First-principles data

intermetallic ZrCoCu₂ [Fmmm]
functional: EAM (force field)
remark: doubtful: it relaxed to a cell whose proportions differ from the given one's by over 8%
mean atomic volume: 13.5 Å3/atom

Cs₂TlSb (cesium thallium antimonide) [P2₁/m]
functional: PBEsol
mean atomic volume: 47.5 Å3/atom

CsMoO₃ (cesium molybdenum oxide) [P2₁/m]
functional: PBEsol
mean atomic volume: 24.2 Å3/atom

ZrSn2TiTe8 [C2/m]
functional: rev-vdW-DF2
mean atomic volume: 31.1 Å3/atom

half-Heusler TiPtGe [F-43m]
functional: r2SCAN
mean atomic volume: 17.5 Å3/atom

intermetallic NbW₂Ta [Immm]
functional: HISS
mean atomic volume: 16.6 Å3/atom

ScTeSe4 [C2/m]
functional: r2SCAN+D3(BJ)
mean atomic volume: 25.7 Å3/atom

Cs₂K₂OsO₄ (cesium potassium osmium oxide) [C2/m]
functional: MACE-MPA-0 (machine-learned potential)
mean atomic volume: 23.2 Å3/atom

In₂CuAsSe₂ [I4̄m2]
functional: PET-MAD-S 1.6 (machine-learned potential)
mean atomic volume: 25.8 Å3/atom

CdPb₃Ta₄O₁₄ (cadmium lead tantalum oxide) [R3̄m]
functional: PBEsol
mean atomic volume: 13.6 Å3/atom

NiRuGeSi [P2₁]
functional: PBEsol
mean atomic volume: 12.6 Å3/atom

Mg3Pt2PdGa3 [P-62m]
functional: SevenNet-0 (machine-learned potential)
remark: doubtful: it relaxed to a cell whose proportions differ from the given one's by over 8%
mean atomic volume: 17.0 Å3/atom

InGaSe₂ (indium gallium selenide) [P3m1]
functional: PET-OMat-S+D3(BJ) (machine-learned potential)
mean atomic volume: 26.9 Å3/atom

Li₂TlI₃ (lithium thallium iodide) [P4̄m2]
functional: WC
mean atomic volume: 33.8 Å3/atom

TiZrHf₂Ge₄O₁₆ [Pmm2]
functional: PBEsol
mean atomic volume: 10.8 Å3/atom

intermetallic Ta₂Co₅NiAl₄ [I4/mmm]
functional: r2SCAN
mean atomic volume: 12.2 Å3/atom

Mg₂Cd₂SSe₃ [Cm]
functional: PET-OMAD-S (machine-learned potential)
mean atomic volume: 26.2 Å3/atom

Cs₂RbScF₆ (cesium rubidium scandium fluoride) [Fm3̄m]
functional: SevenNet-0 (machine-learned potential)
mean atomic volume: 21.6 Å3/atom

intermetallic Nb₆AlGa [Pm3̄]
functional: PET-OMat-S (machine-learned potential)
mean atomic volume: 17.6 Å3/atom

Ti5Mo [Cmmm]
functional: PBEsol
mean atomic volume: 16.3 Å3/atom

Ga2Al2P3As [P3m1]
functional: r2SCAN
mean atomic volume: 21.0 Å3/atom

AgAu₃Cd₂O₈ (silver gold cadmium oxide) [P1̄]
functional: PBEsol
mean atomic volume: 12.5 Å3/atom

BaPt3As [Cmcm]
functional: MACE-MPA-0 (machine-learned potential)
mean atomic volume: 20.9 Å3/atom

intermetallic Pd₂Al [I4/mmm]
functional: r2SCAN
mean atomic volume: 14.3 Å3/atom